DFT results

| Formula | Space group | Theory | Remark | Site magnetic moment (max.) [Bohr magnetons] | Magnetization [T] | abs((N_↑ − N_↓)/(N_↑ + N_↓)) at E_F [%] | Energy of the lowest non-ferromagnetic order relative to the ferromagnetic state [meV per magnetic atom] |
|---|---|---|---|---|---|---|---|
| Fe7Al3 | C2/m | r²SCAN+rVV10 | - | 2.68 | 1.63 | 10 | 55 |
| MnPt12In3 | Im-3m | r²SCAN | - | 4.16 | 0.23 | 6 | 12 |
| Sc2ZrAg | Fm-3m | LDA | - | 0.72 | 0.27 | 11 | 16 |
| Mn2Pt5Ga | Pbam | r²SCAN | the magnetic order is undecided | 4.10 | 0.00 | 0.00 | -4 |